r2SCAN ΔSCF on r2SCAN+rVV10 geometries gives an N atom (in C11H24HfN3; bonded to 2 C and Hf; one of 2 alike) of reacted HfCp(NMe2)3 (split into C9H17HfN2 (on O) and C2H7N (with H from the slab, with no bond to the surface)) on amorphous HfO2 with 6.7 OH per nm² (coverage 0.84 per nm²) (remark: not checked against measurements; one small patch, and a learned potential made the glass; other products may be lower) a nitrogen 1s core-electron binding-energy shift relative to N bonded to 2 C and Hf in gaseous HfCp(NMe2)3, averaged over 3 such atoms of -1.53 eV, an initial-state effect on the N 1s CLBE shift, referenced to N bonded to 2 C and Hf in HfCp(NMe2)3 vapor, mean over 3 such atoms of -0.74 eV and a final-state component of the N 1s XPS shift relative to N with 2 C and Hf neighbors in gaseous cyclopentadienyltris(dimethylamido)hafnium, a mean over 3 such atoms of -0.79 eV.
BEEF-vdW + harmonic transition-state theory on rescaled rev-vdW-DF2 geometries and vibrations gives outward diffusion of C at the Mo(100) surface (1.3 C atoms/nm², from its most stable site 2.15 to 4.3 Å deep to that up to 2.15 Å deep) (remark: the same calculation in rev-vdW-DF2 missed its lab check) a base-10 logarithm of the rate constant in s⁻¹ at 200 °C of -1.8, a base-10 logarithm of the rate constant in s⁻¹ at 300 °C of 0.8 and a base-10 logarithm of the rate constant in s⁻¹ at 400 °C of 2.7.
r2SCAN ΔSCF predicts that the Sn_In–O_P pair in zinc-blende InP in F-43m (charge 0, atom: In with 1 O at 2.17 Å and 3 P at 2.55 to 2.59 Å, 2.2 Å from the defect) (remark: such values missed their lab check, which had only other elements; one k-point can split like atoms by about 0.3 eV) has a ΔBE(In 3d) vs. defect-free bulk of 0.18 eV, an initial-state contribution to the In 3d core-level shift relative to the perfect crystal of 0.06 eV and a final-state term of the In 3d CLS (referenced to the defect-free bulk) of 0.12 eV.
RPBE gives interfacial Hf in the Ru(0001)/Ti-TiN(111) coincidence interface (Ti-terminated TiN) (area per solute 1.01 nm², supercell with 16:13 surface cells, rotation angle 13.9°, in-plane strains in TiN of 0.3% and 0.3%) (remark: the same calculation in r2SCAN missed its lab check; an idealized interface, with no sites tried inside the TiN; the conductor would break within itself first) a free-surface minus interface segregation energy per solute atom (Rice-Wang, negative = embrittling), with the solute on the TiN fracture surface of 1.97 eV.